K3NaSe2O6 (space group P-3) / PBEsol / reciprocal of the direction-averaged inverse hole effective mass: 2.035 m₀ / polycrystalline shear modulus in the Voigt-Reuss-Hill approximation: 14.07 GPa / Hill Young's modulus E_H: 36.50 GPa / c11: 59.35 GPa / c12: 26.26 GPa / c13: 12.23 GPa
Sc5InN6 (space group Cmmm, #65) / MACE-MPA-0 (machine-learned potential) / K_0: 187 GPa
Ba2BiSbO4Cl2 (space group Amm2), neutral Cl vacancy (21-fold site), 30-atom cell / PBE / net μ_spin per cell: 1 μB / largest local magnetic moment (spin contribution): 0.016 μB
ZrPtSi (space group F-43m, #216), Li_i[0], 24-atom supercell, referenced to the pure elements / PBE (remark: doubtful: it includes the strain energy of another functional's geometry) / defect formation enthalpy ΔH_f: 0.85 eV
B1 MgO, Cl_O, site fraction 1/16 / PBE (remark: doubtful) / net μ_spin per cell: 0.101 μB / largest local magnetic moment (spin contribution): 0.010 μB
o-HfO2(100) (space group Pca21, #29), 5.2 Å thin film / LDA (remark: doubtful: a label or description may not fit the structure that was computed) / ionisation energy: 7.73 eV
WPtPd (space group Imm2), (100) surface, 6.9 Å film / r2SCAN (remark: doubtful: it includes the strain energy of another functional's geometry) / surface energy per unit area: 2.62 J m-2
HfRhSi (space group P-62m) / LDA / density of electronic states g(E) within roughly 0.4 eV on either side of the Fermi level: 0.553 states/eV per atom